Simulation summary

Formula & Space group & System & Method & Distance from the Sn atom to its nearest neighbour, Te (charge -1) [Å] & Displacement of the Sn atom from the lattice site (charge -1) [Å] \\
\hline
BiSbTe3 & P2/m & Sn on Sb's site, an ordered alloy & HSE06 hybrid DFT & 3.06 & 0.04 \\